Calculated properties

RPBE on r2SCAN+rVV10 geometries gives an orthorhombic (Pca2_1) Hf0.5Zr0.5O2(001) ferroelectric capacitor with Ta-terminated TaN(111) electrodes at zero bias (8 cation planes thick, ordered alloy, rock-salt TaN strained to fit the film, abrupt single-domain model, polarization counted from cubic fluorite, with 1/2 O added for each outermost cation at its top interface, polarized toward the top interface) (remark: not checked against measurements; an electrode reconstructed) an out-of-plane internal field E_int in the film (positive if parallel to the polarization) of 0.5 MV/cm.
LDA on r2SCAN+rVV10 geometries gives a shorted FeCAP made of (001)-oriented Pca21 Hf0.5Zr0.5O2 and Mo(110) electrodes (8 cation planes thick, ordered alloy, bcc Mo strained to fit the film, abrupt single-domain model, polarization counted from cubic fluorite, with 1/2 O added and 1/2 H added for each outermost cation at its top interface, polarized toward the top interface) (remark: not checked against measurements) an out-of-plane internal field E_int in the film (positive if parallel to the polarization) of -0.2 MV/cm.
r2SCAN+rVV10 gives the CoSi2(001)/Pca2_1-ZrO2(001)/CoSi2(001) junction in short circuit with Si termination of both electrodes (8 cation planes thick, fluorite-type CoSi2 strained to fit the film, abrupt single-domain model, polarization counted from cubic fluorite) (remark: not checked against measurements) an out-of-plane internal field E_int in the film (positive if parallel to the polarization) of 0.3 MV/cm.
LDA on r2SCAN+rVV10 geometries gives a shorted FeCAP made of (001)-oriented Pca21 Hf0.5Zr0.5O2 and W(110) electrodes (8 cation planes thick, ordered alloy, bcc W strained to fit the film, abrupt single-domain model, polarization counted from cubic fluorite, with Nb in place of the metal of the electrode's first plane at its top interface, polarized away from the top interface) (remark: not checked against measurements) an out-of-plane internal field E_int in the film (positive if parallel to the polarization) of 4.4 MV/cm.
r2SCAN+rVV10 gives a shorted capacitor of wurtzite GaN (0001) between VO2-ended SrVO3(001) electrodes (8 cation planes thick, cubic perovskite SrVO3 strained to fit the film, abrupt single-domain model) (remark: not checked against measurements; an electrode reconstructed; sensitive to spin; a band edge is near the Fermi level in r2SCAN+rVV10, so carriers may spill into the film) an out-of-plane internal field E_int in the film (positive if parallel to the polarization) of -8.8 MV/cm.
PBEsol on r2SCAN+rVV10 geometries predicts that an orthorhombic (Pca2_1) Hf0.5Zr0.5O2(001) ferroelectric capacitor with Ti-terminated TiN(111) electrodes at zero bias (8 cation planes thick, ordered alloy, rock-salt TiN strained to fit the film, abrupt single-domain model, polarization counted from cubic fluorite, with 1/2 O removed for each outermost cation at its top interface, polarized away from the top interface) (remark: not checked against measurements; the film became distorted at an interface) has an out-of-plane internal field E_int in the film (positive if parallel to the polarization) of -3.5 MV/cm.
PBEsol on r2SCAN+rVV10 geometries gives a shorted capacitor of polar (Pca21) ZrO2 (001) between N-ended MoN(0001) electrodes (8 cation planes thick, NiAs-type MoN strained to fit the film, abrupt single-domain model, polarization counted from cubic fluorite) (remark: not checked against measurements; the electrode is strained by up to 7.6%; an electrode reconstructed) an out-of-plane internal field E_int in the film (positive if parallel to the polarization) of 9.4 MV/cm.
LDA on r2SCAN+rVV10 geometries predicts that a shorted capacitor of polar (Pca21) ZrO2 (001) between B-ended ZrB2(0001) electrodes (8 cation planes thick, AlB2-type ZrB2 strained to fit the film, abrupt single-domain model, polarization counted from cubic fluorite) (remark: not checked against measurements) has an out-of-plane internal field E_int in the film (positive if parallel to the polarization) of 2.6 MV/cm.
RPBE on r2SCAN+rVV10 geometries gives a shorted Hf0.5Zr0.5O2-based FeCAP (Pca21 phase, (111) orientation) with Ir(111) electrodes (6 cation planes thick, ordered alloy, fcc Ir strained to fit the film, abrupt single-domain model, polarization counted from cubic fluorite, with 1/2 O added for each outermost cation at its top interface, polarized toward the top interface) (remark: not checked against measurements) an out-of-plane internal field E_int in the film (positive if parallel to the polarization) of 2.7 MV/cm.
PBEsol on r2SCAN+rVV10 geometries gives a shorted capacitor of tetragonal (P4mm) PbTiO3 (001) between Pt(001) electrodes (17 cation planes thick, ending in TiO2, fcc Pt strained to fit the film, abrupt single-domain model, with Al in place of all the outermost cations at its top interface, polarized toward the top interface) (remark: not checked against measurements; carriers spilled into the film in r2SCAN+rVV10, so barriers and fields reflect a pinned band edge, not the interface) an out-of-plane internal field E_int in the film (positive if parallel to the polarization) of -2.3 MV/cm.
PBEsol on r2SCAN+rVV10 geometries gives a shorted capacitor of polar (Pca21) Hf0.5Zr0.5O2 (001) between Ta-ended TaC(111) electrodes (8 cation planes thick, ordered alloy, rock-salt TaC strained to fit the film, abrupt single-domain model, polarization counted from cubic fluorite) (remark: not checked against measurements) an out-of-plane internal field E_int in the film (positive if parallel to the polarization) of 4.0 MV/cm.
RPBE on r2SCAN+rVV10 geometries predicts that a short-circuited Pd(001)/PbZr0.5Ti0.5O3(001)/Pd(001) capacitor with a tetragonal P4mm film (17 cation planes thick, ending in (Zr,Ti)O2, ordered alloy, fcc Pd strained to fit the film, abrupt single-domain model) (remark: not checked against measurements; sensitive to spin) has an out-of-plane internal field E_int in the film (positive if parallel to the polarization) of -3.3 MV/cm.
RPBE on r2SCAN+rVV10 geometries predicts that a shorted thin-film capacitor of wurtzite-structured Al0.67Sc0.33N(0001) with Ti-terminated TiN(111) as top and bottom electrodes (8 cation planes thick, ordered alloy with zigzag chains of the rarer cation, rock-salt TiN strained to fit the film, single domain, with 1/3 F added for each outermost cation at its top interface, polarized away from the top interface) (remark: not checked against measurements; the electrode is strained by up to 5.6%; an interface reacted; a band edge is near the Fermi level in r2SCAN+rVV10, so carriers may spill into the film) has an out-of-plane internal field E_int in the film (positive if parallel to the polarization) of 8.3 MV/cm.
LDA on r2SCAN+rVV10 geometries predicts that a shorted capacitor of polar (Pca21) Hf0.5Zr0.5O2 (111) between Rh(111) electrodes (6 cation planes thick, ordered alloy, fcc Rh strained to fit the film, abrupt single-domain model, polarization counted from cubic fluorite, with 1/2 F added for each outermost cation at its top interface, polarized toward the top interface) (remark: not checked against measurements; rough, as the potential in the film isn't linear; the film became distorted at an interface) has an out-of-plane internal field E_int in the film (positive if parallel to the polarization) of 1.6 MV/cm.
RPBE on r2SCAN+rVV10 geometries predicts that a shorted capacitor of wurtzite Al0.67Sc0.33N (0001) between Mo(110) electrodes (8 cation planes thick, ordered alloy with zigzag chains of the rarer cation, bcc Mo strained to fit the film, single domain, with 1/3 F added for each outermost cation at its top interface, polarized toward the top interface) (remark: not checked against measurements) has an out-of-plane internal field E_int in the film (positive if parallel to the polarization) of 2.0 MV/cm.
RPBE on r2SCAN+rVV10 geometries predicts that a short-circuited Pt(111)/wurtzite Al0.67Sc0.33N(0001)/Pt(111) capacitor (8 cation planes thick, ordered alloy with zigzag chains of the rarer cation, fcc Pt strained to fit the film, abrupt single-domain model, with Nb in place of the metal of the electrode's first plane at its top interface, polarized away from the top interface) (remark: not checked against measurements; an electrode reconstructed) has an out-of-plane internal field E_int in the film (positive if parallel to the polarization) of 7.6 MV/cm.